## La2MgNiO6 in C2/m, no. 12
r²SCAN+U results
strongest infrared line: 620 cm-1
strongest infrared line's intensity: 962 km/mol
total infrared intensity: 7716 km/mol
highest polar longitudinal frequency: 703 cm-1

## Mg2InTaO6 in R3
DFT-r2SCAN results
strongest infrared line: 466 cm-1
strongest infrared line's intensity: 1784 km/mol
total infrared intensity: 8948 km/mol
highest polar longitudinal frequency: 781 cm-1

## PbFCl-type LaSF
DFT-r2SCAN results
strongest infrared line: 187 cm-1
strongest infrared line's intensity: 943 km/mol
total infrared intensity: 1440 km/mol
highest polar longitudinal frequency: 395 cm-1

## Sr2NbN3 in C2/c
DFT-r2SCAN results
strongest infrared line: 700 cm-1
strongest infrared line's intensity: 1978 km/mol
total infrared intensity: 7227 km/mol
highest polar longitudinal frequency: 916 cm-1

## orthorhombic VPO4 in Cmcm, no. 63
PBEsol+U results
strongest infrared line: 893 cm-1
strongest infrared line's intensity: 1468 km/mol
total infrared intensity: 6182 km/mol
highest polar longitudinal frequency: 1143 cm-1

## CdSe in P63mc
r²SCAN+rVV10 and r²SCAN results
strongest infrared line: 168 cm-1
strongest infrared line's intensity: 205 km/mol
total infrared intensity: 312 km/mol
highest polar longitudinal frequency: 206 cm-1
measured: CdSe (wurtzite, P63mc): zone-centre LO phonon 217 cm⁻¹

## Li2P2S6 in C2/m, no. 12
DFT-r2SCAN results
strongest infrared line: 512 cm-1
strongest infrared line's intensity: 1292 km/mol
total infrared intensity: 4072 km/mol
highest polar longitudinal frequency: 671 cm-1

## NaY(PO4)F in C2/m, no. 12
DFT-r2SCAN results
strongest infrared line: 984 cm-1
strongest infrared line's intensity: 1099 km/mol
total infrared intensity: 5079 km/mol
highest polar longitudinal frequency: 1177 cm-1

## WO3 in P212121
DFT-r2SCAN results
strongest infrared line: 627 cm-1
strongest infrared line's intensity: 2180 km/mol
total infrared intensity: 9122 km/mol
highest polar longitudinal frequency: 1072 cm-1

## GeSbTe in Pnna, no. 52
r²SCAN+rVV10 and r²SCAN results
strongest infrared line: 204 cm-1
strongest infrared line's intensity: 40.7 km/mol
total infrared intensity: 159 km/mol
highest polar longitudinal frequency: 263 cm-1

## Ta2O5 in Pbam, no. 55
DFT-r2SCAN results
strongest infrared line: 624 cm-1
strongest infrared line's intensity: 3407 km/mol
total infrared intensity: 11431 km/mol
highest polar longitudinal frequency: 1025 cm-1

## SrHBr in P4/nmm, no. 129
DFT-r2SCAN results
strongest infrared line: 747 cm-1
strongest infrared line's intensity: 2055 km/mol
total infrared intensity: 3181 km/mol
highest polar longitudinal frequency: 1032 cm-1

## BiGeTe3 in P-31m, no. 162
r²SCAN+rVV10 and r²SCAN results
strongest infrared line: 76 cm-1
strongest infrared line's intensity: 724 km/mol
total infrared intensity: 1099 km/mol
highest polar longitudinal frequency: 232 cm-1

## BaSr2F6 in I4/mmm, no. 139
DFT-r2SCAN results
strongest infrared line: 205 cm-1
strongest infrared line's intensity: 1197 km/mol
total infrared intensity: 1927 km/mol
highest polar longitudinal frequency: 373 cm-1

## Sr4Bi2S in Cmce, no. 64
r²SCAN+rVV10 and r²SCAN results
strongest infrared line: 309 cm-1
strongest infrared line's intensity: 360 km/mol
total infrared intensity: 1806 km/mol
highest polar longitudinal frequency: 322 cm-1

## Zn2GeSiN4 in I-42m, no. 121
DFT-r2SCAN results
strongest infrared line: 755 cm-1
strongest infrared line's intensity: 2600 km/mol
total infrared intensity: 7350 km/mol
highest polar longitudinal frequency: 882 cm-1